Computed values

Compound; System; Functional; Remark; QCC C_Q for Zn-67 [MHz]
a-InGaZnO₄ at a low density of 5.53 g/cm³; "Zn atom (bonded to 3 O and 1 H; to 4 O without the defect; 1.88 Å from the defect) at an O vacancy holding two H (charge 0; as two H on metals; the missing O was bonded to 2 In and 2 Zn; nearest metals In at 2.0 Å, Zn at 2.2 Å, In at 2.3 Å, Zn at 2.5 Å and Zn at 3.5 Å)"; HSE06 on r2SCAN geometries; "such values missed their lab check; a learned potential made the glass"; 35.0